First-principles data

Sn2HfSiO6 in R3, -3% biaxial strain in (0001), no Poisson relaxation
functional: rVV10
remark: without LO-TO splitting
highest zone-center phonon frequency: 705 cm-1

LaYGeSe in R3m
functional: hybrid DFT (HSE06)
remark: doubtful: it includes the strain energy of another functional's geometry
formation energy: -1.61 eV/atom

Z-phase TaCrN, (001) in-plane biaxial strain of +0.75%
functional: hybrid DFT (HSE06)
calculated band gap: 0.00 eV

Ba3CoO6 in C2/m
functional: hybrid DFT (HSE06)
largest spin moment on one atom: 1.711 μB

TaNbGe in I4mm
functional: r2SCAN+SOC
formation energy: -0.25 eV/atom

PbMgSnSe3 in Imm2
functional: DFT (r2SCAN)
mean electron effective mass: 0.21 m_e

ZrTiTe4 in P2/m, -3% uniaxial strain along [001]
functional: DFT-LDA
volume: 26.6 Å³/atom

SrGaN in P4/nmm
functional: MACE-MPA-0 (machine-learned potential)
lowest optical phonon at the zone centre (negative if imaginary): 65.54 cm⁻¹